Simulation summary

Formula, Symmetry, System, Theory, Incompressibility [GPa]
intermetallic TiNiAl, P63/mmc, on the lattice of TiPdAl, PET-OMat-S (machine-learned potential), 81
Ba3HfSnO7, I4mm, -, MACE-MPA-0 (machine-learned potential), 118
intermetallic Sc4PtAg2Ga, R-3m, -, DFT (r2SCAN), 102
Hg5CdS3Se3, P3m1, -, PET-OMat-S (machine-learned potential), 45
magnesium vanadium selenide MgVSe2, C2/m, -, DFT (PBEsol), 77
intermetallic BaAg2, Imma, on the lattice of BaZn2, hybrid DFT (HSE06), 44
ordered CsRu2As1.5P0.5, Amm2, -, DFT (r2SCAN), 43
ZrNi7, P-6m2, -, DFT (PBEsol), 203
ZnBe4S2Se3, I-4m2, -, SevenNet-l3i5 (machine-learned potential), 79
intermetallic Ir5CuAl4, P4/mmm, -, MACE-MPA-0 (machine-learned potential), 256
La4SbP2Te, P2/m, on the lattice of La4SbP2Se, DFT (PBEsol), 82
hafnium zirconium tin telluride HfZr2SnTe8, P2/m, -, rVV10, 29